{"formula": "BaSr2O3", "sg": "P-3m1", "xc": "hybrid DFT (HSE06)", "magnetic moment [μB per atom]": 0.00}
{"formula": "orthorhombic Ag2Zn7", "sg": "No. 63", "xc": "DFT (r2SCAN)", "magnetic moment [μB per atom]": 0.00}
{"formula": "tetragonal Cu3SiTe4", "sg": "No. 121", "xc": "DFT (r2SCAN)", "magnetic moment [μB per atom]": 0.00}
{"formula": "SrCd3O4", "sg": "Cmmm", "xc": "DFT (r2SCAN)", "magnetic moment [μB per atom]": 0.00}
{"formula": "tetragonal Nb5Cu4Si4", "sg": "No. 87", "xc": "DFT (r2SCAN)", "magnetic moment [μB per atom]": 0.00}
{"formula": "tetragonal Ag2MgGeTe4", "sg": "No. 82", "xc": "r2SCAN+rVV10", "magnetic moment [μB per atom]": 0.00}
{"formula": "rhombohedral TiV(PO4)2", "sg": "No. 146", "xc": "r2SCAN+U", "remark": "the magnetic order is undecided", "magnetic moment [μB per atom]": 0.08}
{"formula": "Y4Pd3Al16", "sg": "P4/mmm", "xc": "DFT-PBEsol", "magnetic moment [μB per atom]": 0.00}
{"formula": "tetragonal NdZrH4", "sg": "No. 141", "xc": "DFT (r2SCAN)", "remark": "4f moments left out", "magnetic moment [μB per atom]": 0.00}
{"formula": "orthorhombic ZrRhCu", "sg": "No. 63", "xc": "DFT-PBEsol", "magnetic moment [μB per atom]": 0.00}
{"formula": "orthorhombic Ta2NbO7F", "sg": "No. 65", "xc": "DFT (r2SCAN)", "magnetic moment [μB per atom]": 0.00}
{"formula": "CsY3O5", "sg": "Pnma", "xc": "hybrid DFT (HSE06)", "magnetic moment [μB per atom]": 0.00}
{"formula": "tetragonal ScZr2In", "sg": "No. 123", "xc": "DFT (r2SCAN)", "magnetic moment [μB per atom]": 0.00}
{"formula": "orthorhombic LaI2Br", "sg": "No. 63", "xc": "HSE06+D3", "magnetic moment [μB per atom]": 0.00}
{"formula": "orthorhombic V2B3", "sg": "No. 63", "xc": "DFT (r2SCAN)", "magnetic moment [μB per atom]": 0.00}
{"formula": "CsTi3Bi5", "sg": "P6/mmm", "xc": "DFT (r2SCAN)", "magnetic moment [μB per atom]": 0.00}